DFT results

Task: estimate the HSE06 at r2SCAN's lattice result for a Si_Ga center in ZB GaAs (Td configuration in charge state +1).
Answer: average Si–As bond length (4 bonds of the defect Si, 64-site supercell, single k-point) 2.391 angstrom